DFT results

formula, case, functional, remark, "log10 of an upper bound on the rate constant in s⁻¹ at 300 °C, in 100 Pa of N₂"
gas-phase reaction Mo(PF3)6 → Mo(PF3)5 + PF3, -, a collision-limit estimate on PBE0-D3(BJ) with Lindemann falloff, not checked against measurements, 3.7
gas-phase reaction Rh(CH2CHCH2)(CO)2 → Rh(CO)2 + CH2CHCH2, -, a collision-limit estimate on CCSD(T)//PBE0-D3(BJ) with Lindemann falloff, not checked against measurements; the program warned about an electronic state, -10.9
gas-phase reaction CH3C(CH3)2CH3 → CH3C(CH3)CH3 + CH3, -, a collision-limit estimate on PBE0-D3(BJ) with Lindemann falloff, not checked against measurements, -10.9
gas-phase reaction Al(N(CH3)2)Cl2 → Al(N(CH3)2)Cl + Cl, -, a collision-limit estimate on ωB97M(2)//PBE0-D3(BJ) with Lindemann falloff, not checked against measurements, -27.7
gas-phase reaction CH2CHCHCCH2 → CH2CHCCCH2 + H, -, a collision-limit estimate on ωB97M(2)//PBE0-D3(BJ) with Lindemann falloff, not checked against measurements, -15.9
the gas-phase reaction RuOF2 → RuOF + F, -, a collision-limit estimate on ωB97M(2)//PBE0-D3(BJ) with Lindemann falloff, not checked against measurements; a ground state's spin is unsure, -23.9
gas-phase reaction Zr(N(CH3)2)3Cp → Zr(N(CH3)2)2(CH3N)Cp + CH3, -, a collision-limit estimate on ωB97M(2)//PBE0-D3(BJ) with Lindemann falloff, not checked against measurements, -11.8
gas-phase reaction Ir(hfac)(CO)2 → Ir(CF3)(CO)2 + CF3C(O)CHCO, hfac: hexafluoroacetylacetonate, transition-state theory on ωB97M(2)//PBE0-D3(BJ) with Lindemann falloff, "the same calculation in ωB97M-V missed its lab check on main-group rates; the saddle lies below the separated products; a bond opens before this saddle, over an unknown barrier", -9.7
the gas-phase reaction MoOI2 → MoOI + I, -, a collision-limit estimate on ωB97M-V//PBE0-D3(BJ) with Lindemann falloff, not checked against measurements, -13.4
gas-phase reaction [CH3][N]1[SiH]2[N]([CH3])[C]12[CH3] → [CH3][N]1[SiH]2[N][C]12[CH3] + CH3, -, a collision-limit estimate on CCSD(T)//PBE0-D3(BJ) with Lindemann falloff, not checked against measurements, -6.5
gas-phase reaction NHCHCHNH → NHCHCHN + H, -, a collision-limit estimate on PBE0-D3(BJ) with Lindemann falloff, not checked against measurements, -16.5
gas-phase reaction SiBr2Cl2 → SiBrCl2 + Br, -, a collision-limit estimate on r2SCAN-D4//PBE0-D3(BJ) with Lindemann falloff, not checked against measurements, -16.8
gas-phase reaction Pt(acac)2 → Pt(acac) + acac, acac: acetylacetonate, a collision-limit estimate on ωB97M-V//PBE0-D3(BJ) with Lindemann falloff, not checked against measurements, -18.6
gas-phase reaction Zn(C2H5)I → Zn(C2H5) + I, -, a collision-limit estimate on PBE0-D3(BJ) with Lindemann falloff, not checked against measurements, -13.1
gas-phase reaction RuH2(PF3)4 → RuH2(PF3)3 + PF3, -, a collision-limit estimate on CCSD(T)//PBE0-D3(BJ) with Lindemann falloff, not checked against measurements, 1.7
gas-phase reaction RuO3 → RuO2 + O, -, a collision-limit estimate on PBE0-D3(BJ) with Lindemann falloff, not checked against measurements; the products need a change of spin, -23.7